Computed values

Calculations on an O vacancy with added 2 F near the interface of amorphous HfO2 on amorphous InGa3Zn2O8 (1.0 Å into the amorphous HfO2 from interface 1) with DFT-r2SCAN (remark: one site in one model; includes a wider rearrangement of the stack; a lower structure may be missing; not checked against measurements) yield a BE (positive if bound) vs. 2 separate interstitial F 4.0 Å into a-HfO2, E_F set at the a-InGa3Zn2O8 VBM of 0.34 eV, a binding energy relative to 2 separated F interstitials 4.0 Å deep in amorphous HfO2 (positive for binding), with the Fermi level at the a-InGa3Zn2O8 midgap of 2.24 eV and a binding energy relative to 2 separated F interstitials 4.0 Å deep in amorphous HfO2 (positive for binding), with the Fermi level at the a-InGa3Zn2O8 CBM of 2.24 eV.